compound	symmetry	system	method	remark	result
titanium aluminum carbide (TiAlC$_2$)	#156	same cell size and shape as WAlC$_2$	GGA-PBEsol	-	average Fermi velocity 1.770 10⁵ m/s; DOS spin polarization near E$_F$ -28.81 %
WZrGe2	P-6m2	-	LDA	-	average Fermi velocity 4.059 10⁵ m/s
Ti-Ta-Al compound Ti$_2$TaAl$_3$	#164	-	r²SCAN	-	intrinsic resistivity at 300 K 38 micro-ohm cm
HgZn$_5$S$_3$Se$_3$	#156	-	PBEsol+D3	-	average volume per atom 22 Å3/atom
Ni-Hg compound Ni$_7$Hg	#225	-	r²SCAN	-	magnetic moment per atom 0.6 Bohr magnetons per atom
Nb-Ni-Cu compound NbNi$_2$Cu	#123	-	GGA-PBEsol	-	average volume per atom 13 Å3/atom
Hf3Nb5Ru4	I4/mmm	-1% uniaxial strain along [001]	HSE06	-	calculated electronic band gap 0.0 eV
Ti6Cd2Cu	Fmmm	-	LDA (VWN)	doubtful: it includes the strain energy of another functional's geometry	Ti$_2$Cd–Ti$_2$Cu mixing energy (I4/mmm endmembers as reference) 38.28 meV per atom
Cr3Si-type Mo$_3$Si	-	-	LDA	-	DOS near E$_F$ (about ±0.4 eV) 0.441 states/eV per atom
tungsten selenide (WSe$_3$)	#14	-	GGA-PBEsol	-	DOS near E$_F$ (about ±0.4 eV) 0.405 states/eV per atom
MgHg$_4$SeTe$_4$	#44	-	GGA-PBEsol	-	ΔE$_f$ -0.3 eV per atom
calcium aluminum gallium arsenide (Ca$_3$AlGaAs$_4$)	#5	-	LDA	doubtful: it includes the strain energy of another functional's geometry	ΔE$_f$ -0.9 eV per atom
Mn$_6$SSe$_2$Te$_3$	#6	-	r2SCAN+rVV10	not the ground state	average volume per atom 28 Å3/atom
Cu$_2$GaAlS$_3$Se	#1	-	HSE06	-	calculated minimum direct band gap 2.380 eV; reciprocal of the direction-averaged inverse hole effective mass 0.550 m_e
sodium ruthenium bromide (Na$_2$RuBr$_6$)	#225	-	SevenNet-l3i5 (machine-learned potential)	-	lowest ω$_{opt}$(Γ) (< 0 if imaginary) -57.97 cm-1
La-Ru compound LaRu	#194	-	r²SCAN	-	intrinsic resistivity at 300 K 14 micro-ohm cm